First-principles data

At the r²SCAN level, HfTiRuCo (P4mm) shows a calculated bandgap energy of 0.00 eV.